With r²SCAN+rVV10, we obtain for the band of the antisymmetric Ti-O stretch of O bonded to Mo and three Ti (one mode per cell) at the reacting site after the step O-H* + MoO2Cl2 → O-MoO2Cl* + HCl on O-terminated TiN(111) (a full O layer at the next N sites) with H on 1/3 of the O atoms (0.9 nm² cell) (remark: an idealized termination; the product may have lower forms) a mean length of the stretching bonds of 2.125 Å and a Cartesian force constant between the bond's two atoms (along the bond) of 1.4 eV/Å². Calculations on the band of the Si-O stretch of OH bonded to Si (one mode per cell) at the reacting site after the step O-H* + GaMe3 → O-GaMe2* + CH4 on α-cristobalite SiO₂(101) surface with 4.9 single silanol groups per nm² (1.6 nm² cell) with r²SCAN+rVV10 (remark: the product may have lower forms) yield a mean length of the stretching bonds of 1.628 Å and a Cartesian force constant between the bond's two atoms (along the bond) of 26.3 eV/Å².